Simulation summary

optB88-vdW//rev-vdW-DF2 predicts that the reaction Mo(C6H6)2* + O* → Mo(C6H6)* + cyclo[CH(O)CHCHCHCHCH]* on Mo(321) (remark: the same calculation in rev-vdW-DF2 missed its lab check; a much lower path may exist; only an estimate, as no saddle converged) has a reaction barrier referenced to the separately adsorbed reactants of 1.99 eV.
r²SCAN+rVV10//rev-vdW-DF2 gives the reaction Ru(dmbd)* + O* → Ru(CH3C(CH2)C(CH2)CH2)* + OH* on Ru(10-15) (dmbd: 2,3-dimethylbutadiene) (remark: the same calculation in rev-vdW-DF2 missed its lab check) a reaction barrier referenced to the separately adsorbed reactants of 1.52 eV.